Calculated properties

formula	case	theory	remark	result
amorphous indium gallium zinc oxide with an atomic ratio of In:Ga:Zn = 1:3:2	Ga atom (neighbours O at 1.83, 1.83, 1.92 and 2.02 Å; nearest metal Zn at 2.89 Å; 2.49 Å from the defect) at an O vacancy (charge +2; the missing O was bonded to 1 In and 3 Ga; nearest metals Ga at 2.2 Å, In at 2.3 Å, Ga at 2.5 Å, Ga at 2.6 Å and Ga at 3.0 Å)	HSE06 on r2SCAN geometries	such values missed their lab check; a learned potential made the glass; the sign means little, as η is near 1	quadrupole coupling C_Q of ⁷¹Ga 32.3 MHz; field-gradient asymmetry η 0.95
third transition state in the aqueous cleavage of the Si-O bond of Si(OH)2-O in the ring Si(OH)2O(SiH2O)4 (a cluster model of SiO2) by water (helped by H3PO4)	3 further explicit waters, etchant at 1 mol/L, associative path; at this point: Si-O breaks and H transfer	ωB97M-V/SMD//B3LYP-D4	-	Si-O Wiberg bond order (bond to the leaving group) 0.35; intrinsic atomic orbital charge on the central Si 1.89 e; intrinsic atomic orbital charge on the leaving O -0.85 e
gas-phase dissociative ionization e⁻ + Ru(Me-amd)(CO)2 → Ru(CO)2⁺ + Me-amd + 2 e⁻	Me-amd: N,N'-dimethylacetamidinato	ωB97M-V//ωB97X-D3(BJ)	not checked against measurements	thermochemical threshold energy at 0 K 11.22 eV
P at the Σ3 (111)[1-10] STGB of W (bcc)	1.44 solute atoms per nm²	r2SCAN	this method missed its lab check	segregation energy from its most stable site in bulk W (negative if bound) (most stable site) -2.90 eV